DFT results

crystal & symmetry & case & functional & result \\
\hline
tetragonal Ag$_{2}$CuSnTe$_{4}$ & I-42m, no. 121 & (100)-oriented surface, 12.2 Å thick layer & BEEF-vdW & density of states within about 0.2 eV of the Fermi energy 0.432 states/eV per atom \\
Cu2In & Cmcm & (001) surface, 8.5 Å film & DFT-PBEsol & specific surface energy 1.10 J/m² \\